DFT results

crystal & symmetry & system & functional & remark & result & lab value \\
\hline
perovskite barium stannate & - & - & DFT (r2SCAN) & - & crystallographic density Dx 7.15 g cm⁻³; ΔE vs. competing phases -35 meV/atom; cohesive energy (E_coh) 5.20 eV per atom & density 7.24 g/cm³ (cubic, 298 K) \\
Zr₁₆Pb₁₅GeO₄₈ & #44 & - & hybrid DFT (HSE06) & - & net spin moment 0.0 μB/atom & - \\
MgCuGa & Amm2 & (001) surface & the study of adsorption in HSE06+D4 (starting from r²SCAN's structures) & on one of two sides that nearly tie & sulfur adsorption energy E_ads at the HSE06-D4 level -2.00 eV & - \\
MoPt₈Ba₈Te₇O₄₈ & #149 & (0001) surface & DFT (r2SCAN) & may be polar & surface energy per unit area 1.7 J/m^2 & - \\
ZnRuTm & #62 & (210) surface, slab: large & DFT (r2SCAN) & - & r2SCAN-calculated adsorption energy E_ads for H₂O -0.91 eV; r2SCAN-calculated adsorption energy E_ads for NH₃ -1.06 eV; adsorption energy of H₂O relative to that of NH₃ at the r²SCAN level 0.149 eV & - \\
Co₂CaSi₂ & #139 & - & DFT (r2SCAN) & - & V/N 15 Å³/atom & - \\
Bi₆TeO₁₂ & #148 & - & DFT (r2SCAN) & - & bulk elastic modulus 70 GPa & - \\
Zn₂Ag₃Ba & #191 & (213̄0) surface & r²SCAN+rVV10 & - & surface energy per unit area 1.0 J/m^2 & - \\
Pd₅CeAs & #148 & - & DFT (r2SCAN) & - & V/N 18 Å³/atom & - \\
TiAg₃NaTe₄ & #215 & - & r²SCAN+rVV10 & - & net spin moment 0.0 μB/atom & - \\
BeTa₂Si & #11 & - & DFT (r2SCAN) & - & E_form -0.6 eV per atom & - \\
Cs2PbBr6 & Fm-3m & - & QSGW with the vertex & - & fundamental gap from vertex-corrected quasiparticle self-consistent GW 2.62 eV; minimum direct band gap from QSGW with vertex corrections 2.65 eV & - \\